{"compound": "Ge5C3", "space_group": "Cm", "method": "v2-sregTM", "D(E) averaged from about 0.2 eV below to about 0.2 eV above E_F [states/eV per atom]": 0.107}
{"compound": "orthorhombic Cu2POF5", "space_group": "Imm2", "method": "PBEsol+D3(BJ)", "remark": "doubtful: it includes the strain energy of another functional's geometry", "enthalpy of formation [eV per atom]": -1.61}
{"compound": "cubic TaPtGa", "space_group": "F-43m", "method": "PBEsol", "m_e* [mₑ]": 0.19}
{"compound": "trigonal In2GaAlN4", "space_group": "P3m1", "method": "PET-OMAD-S (machine-learned potential)", "enthalpy of formation [eV per atom]": -0.44}